* hexagonal La2O3 in P-3m1, Al on La's site, charge +1, spin 1/2, about Cs symmetry, nucleus: La with 7 O at 2.35 to 2.77 Å, 4.98 Å from the atom with the most spin, mean of 2 alike: HSE06 (remark: the isotropic part lacks core polarization) lanthanum-139 principal hyperfine constant closest to zero 1.15 MHz, intermediate-magnitude principal value of the HFC tensor A(¹³⁹La) 1.28 MHz, largest-magnitude principal value of the ¹³⁹La hyperfine tensor 2.99 MHz
* gas-phase reaction LaCp2(OSiMe3) → LaCp2 + OSiMe3: PBE0-D3(BJ) (remark: not checked against measurements) bond strength as the dissociation enthalpy at T = 298 K 522.0 kJ/mol, entropy change of the reaction at 298 K and 1 bar 147 J/(mol K)
* clean monoclinic ZrO2(-111) slab, C atom (bonded to 3 H and N; C-N 1.45 Å; one of 7 alike) of intact adsorbed Hf(NMe2)4, coverage 0.75 per nm²: HSE06 ΔSCF on r2SCAN+rVV10 geometries (remark: not checked against measurements) core-level shift (CLS) of C 1s referenced to the C atom with 3 H and one N as nearest neighbors in an isolated Hf(NMe2)4 molecule -0.53 eV
* 2H-AlN, Cl-for-N substitution, in its lowest form at each charge: r2SCAN (remark: not checked against measurements) V_rel (q = 0) 12.9 Å^3, slope of the defect formation energy versus biaxial strain in the (001) plane (tensile positive) for charge state 0 -108 meV/%, strain derivative of the defect formation energy under uniaxial tension along [100], charge state 0 -39 meV/%